First-principles data

[r²SCAN+DMFT at 600 K with a fixed double counting] Mn3Al4Ge2 (space group C2), double counting: fixed, bands: r2scan, kelvin: 600: sensitivity of the electrical resistivity to a factor-of-ten decrease in the assumed scattering rate = 3 %, electronic contribution to the thermal conductivity of the paramagnetic phase at 600 K (DMFT) = 3.9 W/m-K
[r²SCANh] ZnSb2 (space group P21/c): theoretical smallest direct gap = 0.97 eV, calculated density = 5.53 g cm⁻³, E_hull (compound itself excluded from the hull) = -58 meV per atom